IrRu2HfO8 [#12] | DFT (LDA) | density of states within about 0.4 eV of the Fermi level 0.652 states/eV per atom
Al2Sc5P7 [#12], (010)-plane biaxial strain: +2%, cell clamped out of plane | vdW-DF-cx | density of states within about 0.4 eV of the Fermi level 0.167 states/eV per atom | energy relative to the unstrained cell 10.78 meV/atom | mean in-plane stress, positive in tension 4.566 GPa
Zn2CuO3 [#186] | r2SCAN+D3(BJ) (remark: doubtful) | density of states within about 0.4 eV of the Fermi level 0.493 states/eV per atom
MoSTe [#216] | DFT-PBEsol | density of states within about 0.4 eV of the Fermi level 0.654 states/eV per atom
SnGa2Co6Mn3 [#164] | DFT-PBE (remark: doubtful) | density of states within about 0.4 eV of the Fermi level 0.716 states/eV per atom | largest spin moment on one atom 2.905 μB
NbVO4 [#4] | DFT-PBEsol | density of states within about 0.4 eV of the Fermi level 0.441 states/eV per atom | spin polarisation near the Fermi level 71.20 % | largest spin moment on one atom 1.619 μB
manganese bismuth [#194], in the ferromagnetic phase | DFT-PBE | density of states within about 0.4 eV of the Fermi level 0.524 states/eV per atom | spin polarisation near the Fermi level -8.11 % | largest spin moment on one atom 3.530 μB; vs expt.: MnBi (NiAs type, P63/mmc): ordered moment = 3.95 μB (for Mn, neutron diffraction)
MoRe3S4Se4 [#6] | PBE+D3(BJ) | density of states within about 0.4 eV of the Fermi level 0.380 states/eV per atom